First-principles data

LAK on r2SCAN geometries run on a-In-Zn-O (cation ratio In:Zn = 1:2), In atom (bonded to 4 O; to 5 O without the defect; 2.44 Å from the defect) at an O vacancy (charge +2; the missing O was bonded to 1 In and 3 Zn; nearest metals Zn at 2.3 Å, In at 2.4 Å, Zn at 2.8 Å, Zn at 2.9 Å and Zn at 3.0 Å) (remark: such values missed their lab check, which had only other elements; a learned potential made the glass) finished: quadrupole coupling C_Q of ¹¹⁵In = 172 MHz
HSE06 on r2SCAN geometries run on non-crystalline In–Ga–Zn oxide with [In]:[Ga]:[Zn] = 5:1:3, In atom (bonded to 6 O; 3.31 Å from the defect) at an O vacancy (charge +2; the missing O was bonded to 2 In and 2 Zn; nearest metals In at 2.1 Å, Zn at 2.4 Å, In at 2.5 Å, Zn at 2.7 Å and Zn at 2.9 Å) (remark: such values missed their lab check, which had only other elements; a learned potential made the glass; includes a lasting rearrangement of the glass) finished: quadrupole coupling C_Q of ¹¹⁵In = -180 MHz
DFT-r2SCAN run on amorphous In-Ga-Zn oxide (In:Ga:Zn = 2:3:1), In atom (bonded to 6 O; 3.99 Å from the defect) at an O vacancy (charge 0; the missing O was bonded to 1 In, 2 Ga and 1 Zn; nearest metals In at 1.6 Å, Ga at 1.7 Å, Ga at 2.3 Å, Zn at 2.8 Å and Ga at 3.4 Å) (remark: such values missed their lab check, which had only other elements; a learned potential made the glass; the sign means little, as η is near 1) finished: quadrupole coupling C_Q of ¹¹⁵In = 245 MHz, field-gradient asymmetry η = 0.98
LAK on r2SCAN geometries run on amorphous In-Ga-Zn oxide (In:Ga:Zn = 1:2:1), In atom (bonded to 6 O; to 5 O without the defect; 2.51 Å from the defect) at interstitial H (charge -1; as a hydroxyl; nearest metals Ga at 2.3 Å, Ga at 2.4 Å, In at 2.5 Å, Ga at 2.6 Å and In at 2.9 Å) (remark: such values missed their lab check, which had only other elements; a learned potential made the glass; metals trap two of the electrons, and in HSE06 such forms are almost never as stable as charge +1; includes a lasting rearrangement of the glass) finished: quadrupole coupling C_Q of ¹¹⁵In = 228 MHz
HSE06 on r2SCAN geometries run on a-In-Zn-O (cation ratio In:Zn = 2:1), In atom (bonded to 5 O; 3.75 Å from the defect) at an O vacancy with one H 2.5 Å away (charge -1; as H on metal; the missing O was bonded to 4 In; the metals nearest to the vacant site are In at 1.6 Å, In at 1.9 Å, In at 2.4 Å, In at 2.6 Å and Zn at 3.6 Å) (remark: such values missed their lab check, which had only other elements; a learned potential made the glass; it may ionize in a larger cell; metals trap two of the electrons, and in HSE06 such forms are almost never as stable as charge +1; the sign means little, as η is near 1) finished: quadrupole coupling C_Q of ¹¹⁵In = 171 MHz
HSE06 on r2SCAN geometries run on amorphous In-Zn oxide (In:Zn = 5:1), In atom (bonded to 6 O at 2.12 to 2.31 Å), defect-free, quenched sample 4 (remark: such values missed their lab check, which had only other elements; a learned potential made the glass) finished: quadrupole coupling C_Q of ¹¹⁵In = 96 MHz
HSE06 on r2SCAN geometries run on non-crystalline In–Ga–Zn oxide with [In]:[Ga]:[Zn] = 2:1:3, In atom (neighbours O at 2.05, 2.11, 2.13, 2.18 and 2.23 Å; nearest metal Zn at 3.22 Å; 2.33 Å from the defect) at an O vacancy (charge +2; the missing O was bonded to 3 In and 1 Ga; nearest metals In at 2.2 Å, In at 2.3 Å, In at 2.5 Å, Ga at 2.6 Å and Ga at 3.1 Å) (remark: such values missed their lab check, which had only other elements; a learned potential made the glass) finished: quadrupole coupling C_Q of ¹¹⁵In = 200 MHz, field-gradient asymmetry η = 0.34
LAK on r2SCAN geometries run on non-crystalline In–Ga–Zn oxide with [In]:[Ga]:[Zn] = 10:1:1, In atom (neighbours O at 2.08, 2.10, 2.17, 2.19 and 2.23 Å; nearest metal Zn at 3.15 Å; 2.33 Å from the defect) at an O vacancy (charge +2; the missing O was bonded to 2 In and 1 Zn; nearest metals Zn at 1.9 Å, In at 2.2 Å, In at 2.3 Å, In at 3.2 Å and In at 3.5 Å) (remark: such values missed their lab check, which had only other elements; a learned potential made the glass) finished: quadrupole coupling C_Q of ¹¹⁵In = 216 MHz, field-gradient asymmetry η = 0.32
LAK on r2SCAN geometries run on a-In2O3, In atom (bonded to 6 O; to 5 O without the defect; 3.13 Å from the defect) at two interstitial H from a split H2 (charge 0; as one H on metal and a hydroxyl; the metals nearest to either H are In at 1.9 Å, In at 2.1 Å, In at 2.6 Å, In at 2.6 Å and In at 3.1 Å) (remark: such values missed their lab check, which had only other elements; a learned potential made the glass; includes a lasting rearrangement of the glass) finished: quadrupole coupling C_Q of ¹¹⁵In = 252 MHz
LAK on r2SCAN geometries run on a-In-Ga-O (cation ratio In:Ga = 1:1), In atom (bonded to 6 O; 3.54 Å from the defect) at an O vacancy holding two H (charge +2; as one H on metal and a hydroxyl; the missing O was bonded to 2 In and 1 Ga; nearest metals Ga at 1.8 Å, In at 2.3 Å, In at 2.9 Å, In at 3.7 Å and Ga at 3.7 Å) (remark: such values missed their lab check, which had only other elements; a learned potential made the glass) finished: quadrupole coupling C_Q of ¹¹⁵In = 174 MHz
HSE06 on r2SCAN geometries run on a-In-Ga-O (cation ratio In:Ga = 1:2), In atom (bonded to 5 O at 2.10 to 2.26 Å), defect-free quenched configuration #8 (remark: such values missed their lab check, which had only other elements; a learned potential made the glass) finished: quadrupole coupling C_Q of ¹¹⁵In = 161 MHz
HSE06 on r2SCAN geometries run on non-crystalline In–Ga–Zn oxide with [In]:[Ga]:[Zn] = 3:2:1, In atom (bonded to 6 O at 2.08 to 2.46 Å), defect-free quenched configuration #4 (remark: such values missed their lab check, which had only other elements; a learned potential made the glass) finished: quadrupole coupling C_Q of ¹¹⁵In = -309 MHz
HSE06 on r2SCAN geometries run on non-crystalline In–Ga–Zn oxide with [In]:[Ga]:[Zn] = 3:1:1, In atom (bonded to 5 O; 2.50 Å from the defect) at an O vacancy with one H 2.8 Å away (charge -1; as H on metal; the missing O was bonded to 3 In and 1 Ga; the metals nearest to the vacant site are Ga at 1.4 Å, In at 2.0 Å, In at 2.5 Å, In at 3.6 Å and Ga at 3.9 Å) (remark: such values missed their lab check, which had only other elements; a learned potential made the glass; metals trap two of the electrons, and in HSE06 such forms are almost never as stable as charge +1) finished: quadrupole coupling C_Q of ¹¹⁵In = -225 MHz
DFT-r2SCAN run on a-In-Ga-O (cation ratio In:Ga = 2:1), In atom (bonded to 6 O at 2.06 to 2.65 Å), defect-free quenched configuration #8 (remark: such values missed their lab check, which had only other elements; a learned potential made the glass; the sign means little, as η is near 1) finished: quadrupole coupling C_Q of ¹¹⁵In = 220 MHz, field-gradient asymmetry η = 0.94
HSE06 on r2SCAN geometries run on non-crystalline In–Ga–Zn oxide with [In]:[Ga]:[Zn] = 4:1:1, In atom (bonded to 5 O at 2.02 to 2.22 Å), defect-free quenched configuration #5 (remark: such values missed their lab check, which had only other elements; a learned potential made the glass) finished: quadrupole coupling C_Q of ¹¹⁵In = 158 MHz
LAK on r2SCAN geometries run on amorphous In-Ga-Zn oxide (In:Ga:Zn = 1:3:6), In atom (bonded to 5 O; 2.75 Å from the defect) at an O vacancy with one H 2.4 Å away (charge -1; as H on metal; the missing O was bonded to 2 In, 1 Ga and 1 Zn; the metals nearest to the vacant site are In at 1.7 Å, Ga at 1.9 Å, Zn at 2.3 Å, In at 2.6 Å and Zn at 3.4 Å) (remark: such values missed their lab check, which had only other elements; a learned potential made the glass; it may ionize in a larger cell; metals trap two of the electrons, and in HSE06 such forms are almost never as stable as charge +1) finished: quadrupole coupling C_Q of ¹¹⁵In = 203 MHz
HSE06 on r2SCAN geometries run on a-InGaZnO4, In atom (bonded to 5 O; to 6 O without the defect; 2.05 Å from the defect) at an O vacancy holding one H (charge -1; as H on metal; the missing O was bonded to 3 In and 1 Zn; nearest metals In at 2.1 Å, In at 2.1 Å, In at 2.4 Å, Zn at 2.4 Å and Zn at 3.0 Å) (remark: such values missed their lab check, which had only other elements; a learned potential made the glass; it may ionize in a larger cell; metals trap two of the electrons, and in HSE06 such forms are almost never as stable as charge +1) finished: quadrupole coupling C_Q of ¹¹⁵In = 186 MHz
DFT-r2SCAN run on non-crystalline In–Ga–Zn oxide with [In]:[Ga]:[Zn] = 2:1:2, In atom (with a share of the trapped electrons; neighbours O at 2.19, 2.22, 2.40 and 2.44 Å; nearest metal Zn at 2.94 Å; 1.94 Å from the defect) at an O vacancy with one H 2.2 Å away (charge -1; as H on metal; the missing O was bonded to 1 In and 3 Zn; the metals nearest to the vacant site are Zn at 1.5 Å, In at 1.9 Å, Zn at 2.4 Å, Zn at 2.5 Å and Zn at 3.7 Å) (remark: such values missed their lab check, which had only other elements; a learned potential made the glass; metals trap two of the electrons, and in HSE06 such forms are almost never as stable as charge +1) finished: quadrupole coupling C_Q of ¹¹⁵In = -250 MHz, field-gradient asymmetry η = 0.62